DFT results

Crystal; Symmetry; System; Method; Seebeck coefficient at 900 K (doping 1e+18 per cm³) [μV/K]; Seebeck coefficient at 900 K (doping 1e+19 per cm³) [μV/K]; Seebeck coefficient at 900 K (doping 1e+20 per cm³) [μV/K]; Seebeck coefficient at 900 K (doping 1e+21 per cm³) [μV/K]
potassium sodium sulfide KNaS; Pnma; positive charge carriers (holes); r2SCAN with spin–orbit coupling; 835; 636; 439; 246